Computed values

triclinic Pd2Na2O3 (P-1, no. 2) by r2SCAN meta-GGA -> crystal density 5.76 g/cc, crystal binding energy relative to isolated atoms 3.74 eV per atom
anti-bixbyite Be3N2 by r2SCAN meta-GGA -> crystal density 2.74 g/cc, formation energy with respect to competing phases -1212 meV per atom, crystal binding energy relative to isolated atoms 5.41 eV per atom; vs lab value: density 2.71 g/cm³ (α, cubic, theoretical)
Cs2Rh2Sn3O10 (C2/m) by r2SCAN meta-GGA -> crystal density 6.86 g/cc, crystal binding energy relative to isolated atoms 4.53 eV per atom
hexagonal Ga3Ir2CoTh3 (P-62m, no. 189), spin-unpolarized by r2SCAN meta-GGA -> crystal density 12.44 g/cc, crystal binding energy relative to isolated atoms 5.85 eV per atom, density of states at the Fermi energy 0.59 per eV per atom
Pa3Os2RhP3 (P3m1) by r2SCAN meta-GGA -> crystal density 12.86 g/cc, crystal binding energy relative to isolated atoms 6.74 eV per atom, density of states at the Fermi energy 0.39 per eV per atom
monoclinic FeNiLa2O6 (C2/m, no. 12) by PBE+U -> crystal density 6.60 g/cc
orthorhombic CsB3H8 (Cmcm, no. 63) by r2SCAN meta-GGA -> crystal density 2.06 g/cc, formation energy with respect to competing phases 41 meV per atom, crystal binding energy relative to isolated atoms 3.44 eV per atom
rhombohedral HfHg2I6 (R-3, no. 148) by DFT (PBE) -> crystal density 4.83 g/cc, formation energy with respect to competing phases 21 meV per atom, crystal binding energy relative to isolated atoms 2.23 eV per atom
hexagonal InZnFe6H2 (P-6m2, no. 187) by r2SCAN meta-GGA -> crystal density 7.95 g/cc, formation energy with respect to competing phases 83 meV per atom, crystal binding energy relative to isolated atoms 3.58 eV per atom, density of states at the Fermi energy 0.40 per eV per atom
BeSe (P4/nmm) by rev-vdW-DF2 -> crystal density 3.95 g/cc; vs lab value: BeSe (sphalerite, F-43m): density 4.315 g/cm³
monoclinic CsIrP2O8 (C2/m, no. 12) by r2SCAN meta-GGA -> crystal density 4.64 g/cc, formation energy with respect to competing phases 11 meV per atom, crystal binding energy relative to isolated atoms 5.01 eV per atom
hexagonal Nb4CP3 (P63/mmc, no. 194) by r2SCAN meta-GGA -> crystal density 6.67 g/cc, crystal binding energy relative to isolated atoms 6.45 eV per atom, density of states at the Fermi energy 0.24 per eV per atom
tetragonal Zn2CsPS (I4mm, no. 107) by r²SCAN+rVV10 -> crystal density 4.62 g/cc, formation energy with respect to competing phases -8 meV per atom, crystal binding energy relative to isolated atoms 2.95 eV per atom
LiCoCl3 (R3c) by r2SCAN meta-GGA -> crystal density 3.05 g/cc, formation energy with respect to competing phases 39 meV per atom, crystal binding energy relative to isolated atoms 3.44 eV per atom
orthorhombic AlGaGd (Imm2, no. 44) by r2SCAN meta-GGA -> crystal density 6.74 g/cc, formation energy with respect to competing phases 37 meV per atom, crystal binding energy relative to isolated atoms 4.10 eV per atom, density of states at the Fermi energy 0.47 per eV per atom
Sr2AlAsO6 (Fm-3m) by r2SCAN meta-GGA -> crystal density 5.77 g/cc, formation energy with respect to competing phases 119 meV per atom, crystal binding energy relative to isolated atoms 5.39 eV per atom
trigonal K5RbO3 (P3m1, no. 156) by r2SCAN meta-GGA -> crystal density 2.73 g/cc, formation energy with respect to competing phases 5 meV per atom, crystal binding energy relative to isolated atoms 2.65 eV per atom
trigonal SnTl2TeO6 (P-31c, no. 163) by r2SCAN meta-GGA -> crystal density 6.80 g/cc, crystal binding energy relative to isolated atoms 3.96 eV per atom
cubic PbCsCl3 (Pm-3m, no. 221) by r²SCAN+rVV10 -> crystal density 4.16 g/cc, formation energy with respect to competing phases 27 meV per atom, crystal binding energy relative to isolated atoms 3.37 eV per atom; vs lab value: density 4.168 g/cm³ (cubic perovskite, 323 K, X-ray)
TlCuMnS2 (Cc) by r2SCAN meta-GGA -> crystal density 5.86 g/cc, formation energy with respect to competing phases 43 meV per atom, crystal binding energy relative to isolated atoms 3.66 eV per atom
orthorhombic RhNb (Pmma, no. 51) by r2SCAN meta-GGA -> crystal density 10.34 g/cc, formation energy with respect to competing phases 25 meV per atom, crystal binding energy relative to isolated atoms 6.36 eV per atom, density of states at the Fermi energy 0.90 per eV per atom
tetragonal AlCuBr4 (P-42c, no. 112) by r²SCAN+rVV10 -> crystal density 4.08 g/cc, formation energy with respect to competing phases -13 meV per atom, crystal binding energy relative to isolated atoms 3.26 eV per atom
rhombohedral TaLiS2 (R3m, no. 160) by r2SCAN meta-GGA -> crystal density 6.67 g/cc, formation energy with respect to competing phases 17 meV per atom, crystal binding energy relative to isolated atoms 5.29 eV per atom
SmAlO3 (Pnma) by DFT (PBE) -> crystal density 6.96 g/cc, formation energy with respect to competing phases -5 meV per atom; vs lab value: density 7.18 g/cm³ (perovskite)